Simulation summary

transition-state theory on optB88-vdW//r2SCAN+rVV10 gives the reaction N-H* + HfCp2Me2 → N-Hf(C5H5)2Me* + CH4 (HfCp2Me2 = bis(cyclopentadienyl)dimethylhafnium) at a full inhibitor layer of acetylacetone (enol) (bound by Hacac + NH2* → C5H7O2* + NH3; 3.4 per nm²), less one molecule per cell, on amorphous Si3N4 with 4.3 NH2 and 4.3 NH per nm² (1.16 nm² cell, gas at 10 Pa) (remark: not checked against measurements; its edge-sharing tetrahedra may be unusually reactive; one patch of a glass that a learned potential made; the slab has a lower form; with estimated vibrations) a log10(net TOF / s⁻¹) at 150 °C, without competing reactions of -23.9, a log10(net TOF / s⁻¹) at 250 °C, without competing reactions of -19.9 and a log10(net TOF / s⁻¹) at 350 °C, without competing reactions of -17.2.
transition-state theory on r2SCAN+rVV10 gives the reaction Ru(cymene)(chd) → Ru(cymene)* + chd* (Ru(cymene)(chd) = (1,3-cyclohexadiene)(p-cymene)ruthenium) at a full inhibitor layer of butanethiol (bound by BuSH → C4H9S* + ½ H2; 5.7 per nm²) on bare Ru(0001) (1.57 nm² cell, gas at 10 Pa) (remark: not checked against measurements; a surface atom is drawn up, over an unknown barrier; from a constrained structure, not a true saddle; its electronic state is in doubt; the final products' energy is unknown; with estimated vibrations) a log10(net TOF / s⁻¹) at 150 °C, without competing reactions of -97.5, a log10(net TOF / s⁻¹) at 250 °C, without competing reactions of -79.4 and a log10(net TOF / s⁻¹) at 350 °C, without competing reactions of -67.1.
transition-state theory on rev-vdW-DF2//r2SCAN+rVV10 gives the reaction O-[C3H9Si]* + ZrCl4 → O-ZrCl3* + [C3H9Si]Cl at a full inhibitor layer of (dimethylamino)trimethylsilane (bound by SiMe3(NMe2) + H* → SiC3H9* + C2H7N; 2.8 per nm²) on amorphous SiO2 with 4.1 OH per nm² (1.45 nm² cell, gas at 10 Pa) (remark: not checked against measurements; one patch of a glass that a learned potential made; the slab has a lower form; with estimated vibrations) a log10(net TOF / s⁻¹) at 150 °C, without competing reactions of -16.5, a log10(net TOF / s⁻¹) at 250 °C, without competing reactions of -13.6 and a log10(net TOF / s⁻¹) at 350 °C, without competing reactions of -11.6.
transition-state theory on optB88-vdW//r2SCAN+rVV10 gives the reaction MoO2Cl2 → MoO2Cl* + Cl* at a full inhibitor layer of aniline (bound by aniline → C6H6N* + ½ H2; 4.5 per nm²), less one molecule per cell, on bare TiN(100) (1.78 nm² cell, gas at 10 Pa) (remark: not checked against measurements; the product can fall back, so it assumes a further step that takes 1 s; with estimated vibrations) a log10(net TOF / s⁻¹) at 250 °C, without competing reactions of -6.2, a log10(net TOF / s⁻¹) at 400 °C, without competing reactions of -4.6 and a log10(net TOF / s⁻¹) at 550 °C, without competing reactions of -3.5.
transition-state theory on rev-vdW-DF2//r2SCAN+rVV10 gives the reaction Hf(OiPr)4 → C12H27HfO4* + H* (by C-H scission; Hf(OiPr)4 = tetraisopropoxohafnium) at a full inhibitor layer of acetylacetone (enol) (bound by Hacac → C5H7O2* + ½ H2; 2.7 per nm²) on Cu(111) (clean surface) (1.48 nm² supercell, gas pressure 10 Pa) (remark: not checked against measurements; a product has no bond to the surface, and might desorb; an unconfirmed saddle; the inhibitors move aside, over an unknown barrier; with estimated vibrations) a log10(net TOF / s⁻¹) at 150 °C, without competing reactions of -6.7, a log10(net TOF / s⁻¹) at 250 °C, without competing reactions of -6.2 and a log10(net TOF / s⁻¹) at 350 °C, without competing reactions of -5.8.
transition-state theory on optB88-vdW//r2SCAN+rVV10 predicts that the reaction MoO2Cl2 → MoO2Cl* + Cl* at a full inhibitor layer of pyridine (bound by pyridine → C5H4N* + H*; 3.8 per nm²), less one molecule per cell, on bare TiSi2 (C54) (001) (1.57 nm² supercell, gas pressure 10 Pa) (remark: not checked against measurements; from a constrained structure, not a true saddle; other bonds change too; the slab has a lower form; with estimated vibrations) has a log10(net TOF / s⁻¹) at 250 °C, without competing reactions of 4.2, a log10(net TOF / s⁻¹) at 400 °C, without competing reactions of 4.2 and a log10(net TOF / s⁻¹) at 550 °C, without competing reactions of 4.1.
transition-state theory on optB88-vdW//r2SCAN+rVV10 gives the reaction C6H5S* + H* → PhSH at a full inhibitor layer of benzenethiol (bound by PhSH + OH* → C6H5S* + H2O; 2.7 per nm²) on amorphous Al2O3 surface with an OH density of 7.2 nm⁻² (1.11 nm² periodic slab model) (remark: r2SCAN+rVV10 missed its lab check on layers' densities and losses; one patch of a glass that a learned potential made; other bonds change too; the loss may only thin the layer; the reference surface relaxed to a lower form; the slab has a lower form) a log10(net TOF / s⁻¹) at 150 °C, without competing reactions of 7.5, a log10(net TOF / s⁻¹) at 250 °C, without competing reactions of 9.4, a log10(net TOF / s⁻¹) at 350 °C, without competing reactions of 10.7 and a log10(net TOF / s⁻¹) at 450 °C, without competing reactions of 11.5.
transition-state theory on rev-vdW-DF2//r2SCAN+rVV10 predicts that the reaction OH* + Hacac → acac* + H2O (Hacac = acetylacetone (enol)) on amorphous WO3 slab with a surface OH density of 4.1 per nm², modeling the native oxide on tungsten (1.46 nm² supercell, gas pressure 10 Pa) (remark: this method missed its lab check on sticking probabilities; one patch of a glass that a learned potential made; other bonds change too; with estimated vibrations) has a log10(net TOF / s⁻¹) at 150 °C, without competing reactions of -7.2, a log10(net TOF / s⁻¹) at 250 °C, without competing reactions of -6.2, a log10(net TOF / s⁻¹) at 350 °C, without competing reactions of -5.4 and a log10(net TOF / s⁻¹) at 450 °C, without competing reactions of -4.8.
transition-state theory on rev-vdW-DF2//r2SCAN+rVV10 predicts that the reaction Ru(EtCp)* + H2 → RuH(EtCp)* + H* (with that H on an atom that held the fragment) on hydroxylated monoclinic ZrO2(-111), with 4.5 bridging OH per nm², carrying the product of O-H* + Ru(EtCp)2 → O-Ru(EtCp)* + EtCpH (1.33 nm² supercell, gas pressure 10 Pa) (remark: not checked against measurements; the precursor's own reaction is doubtful; the product can fall back, so it assumes a further step that takes 1 s) has a log10(net TOF / s⁻¹) at 150 °C, without competing reactions of -14.5, a log10(net TOF / s⁻¹) at 250 °C, without competing reactions of -13.7, a log10(net TOF / s⁻¹) at 350 °C, without competing reactions of -13.2 and a log10(net TOF / s⁻¹) at 450 °C, without competing reactions of -12.8.
transition-state theory on optB88-vdW//r2SCAN+rVV10 gives the reaction MoCl5 → MoCl4* + Cl* at a full inhibitor layer of trimethoxy(propyl)silane (bound by Si(nPr)(OMe)3 → SiC6H15O3* + ½ H2; 1.8 per nm²) on bare Pt(111) (1.67 nm² cell, gas at 10 Pa) (remark: not checked against measurements; from a constrained structure, not a true saddle; its electronic state is in doubt; the adsorbed precursor is ionized, so this holds only at about one per cell; the inhibitors move aside, over an unknown barrier; the product can fall back, so it assumes a further step that takes 1 s; the rate leaves out the wait in a deeper state, so may be far too fast; the top may be a constrained point on the way into the layer; with estimated vibrations) a log10(net TOF / s⁻¹) at 250 °C, without competing reactions of 1.1, a log10(net TOF / s⁻¹) at 400 °C, without competing reactions of -2.2 and a log10(net TOF / s⁻¹) at 550 °C, without competing reactions of -4.2.
transition-state theory on optB88-vdW//r2SCAN+rVV10 predicts that the reaction O-H* + HfCp2Cl2 → O-Hf(C5H5)Cl2* + CpH (HfCp2Cl2 = dichlorobis(cyclopentadienyl)hafnium) at a full inhibitor layer of aniline (bound by aniline + OH* → C6H6N* + H2O; 4.2 per nm²) on amorphous HfO2 with 6.7 OH per nm² (1.19 nm² cell, gas at 10 Pa) (remark: not checked against measurements; from a constrained structure, not a true saddle; one patch of a glass that a learned potential made; the final products' energy is unknown; with estimated vibrations) has a log10(net TOF / s⁻¹) at 150 °C, without competing reactions of -59.5, a log10(net TOF / s⁻¹) at 250 °C, without competing reactions of -48.6 and a log10(net TOF / s⁻¹) at 350 °C, without competing reactions of -41.1.
transition-state theory on rev-vdW-DF2//r2SCAN+rVV10 gives the reaction [C2H3O2]* + MoCl5 → Cl* + [C2H3O2]MoCl4* at a full inhibitor layer of acetic acid (bound by AcOH → C2H3O2* + ½ H2; 7.4 per nm²), less one molecule per cell, on bare W(110) (1.48 nm² cell, gas at 10 Pa) (remark: not checked against measurements; an upper limit; each molecule is taken to wait as the bound ion; from a constrained structure, not a true saddle; the adsorbed precursor is ionized, so this holds only at about one per cell; the final products' energy is unknown; the true top may be higher; with estimated vibrations) a log10(net TOF / s⁻¹) at 250 °C, without competing reactions of -19.2, a log10(net TOF / s⁻¹) at 400 °C, without competing reactions of -13.7 and a log10(net TOF / s⁻¹) at 550 °C, without competing reactions of -11.5.
transition-state theory on optB88-vdW//r2SCAN+rVV10 predicts that the reaction [O]* + Mo(CO)6 → [O]Mo(CO)5* + CO at a full inhibitor layer of butanoic acid (bound by nPrCOOH → C4H7O* + O* + ½ H2; 3.9 per nm²), less one molecule per cell, on Mo(110) (clean surface) (1.54 nm² supercell, gas pressure 10 Pa) (remark: not checked against measurements; from a constrained structure, not a true saddle; other bonds change too; with estimated vibrations) has a log10(net TOF / s⁻¹) at 150 °C, without competing reactions of -4.7, a log10(net TOF / s⁻¹) at 250 °C, without competing reactions of -4.5 and a log10(net TOF / s⁻¹) at 350 °C, without competing reactions of -4.4.
transition-state theory on HSE06-D3(BJ)//r2SCAN+rVV10 predicts that the reaction [C2H3O2]* + Ru(EtCp)2 → EtCp* + [C2H3O2]Ru(EtCp)* (Ru(EtCp)2 = bis(ethylcyclopentadienyl)ruthenium) at a full inhibitor layer of acetic acid (bound by AcOH + OH* → C2H3O2* + H2O; 5.7 per nm²), less one molecule per cell, on native cobalt oxide, modelled as wurtzite CoO(0001) with 5.7 bridging OH/nm² (1.40 nm² supercell, gas pressure 10 Pa) (remark: not checked against measurements; from a constrained structure, not a true saddle; the final products' energy is unknown; with estimated vibrations) has a log10(net TOF / s⁻¹) at 150 °C, without competing reactions of -52.2, a log10(net TOF / s⁻¹) at 250 °C, without competing reactions of -42.5 and a log10(net TOF / s⁻¹) at 350 °C, without competing reactions of -36.0.
transition-state theory on rev-vdW-DF2//r2SCAN+rVV10 gives the reaction [C4H9S]* + MoCl5 → Cl* + [C4H9S]MoCl4 at a full inhibitor layer of butanethiol (bound by BuSH + OH* → C4H9S* + H2O; 4.1 per nm²) on a-MoO3 with 4.1 OH/nm² (Mo native oxide model) (1.46 nm² supercell, gas pressure 10 Pa) (remark: not checked against measurements; a lower path may exist; from a constrained structure, not a true saddle; one patch of a glass that a learned potential made; with estimated vibrations) a log10(net TOF / s⁻¹) at 250 °C, without competing reactions of -8.4, a log10(net TOF / s⁻¹) at 400 °C, without competing reactions of -6.7 and a log10(net TOF / s⁻¹) at 550 °C, without competing reactions of -5.5.
transition-state theory on optB88-vdW//r2SCAN+rVV10 predicts that the reaction MoOCl4 → MoOCl3* + Cl* on Ir(111) (clean surface) (1.02 nm² supercell, gas pressure 10 Pa) (remark: r2SCAN+rVV10 missed its lab check on sticking probabilities; a lower, reacted state exists; other bonds change too; the adsorbed molecule has a nearly broken bond; the product can fall back, so it assumes a further step that takes 1 s) has a log10(net TOF / s⁻¹) at 150 °C, without competing reactions of 1.8, a log10(net TOF / s⁻¹) at 250 °C, without competing reactions of 1.5, a log10(net TOF / s⁻¹) at 350 °C, without competing reactions of 1.3 and a log10(net TOF / s⁻¹) at 450 °C, without competing reactions of 1.2.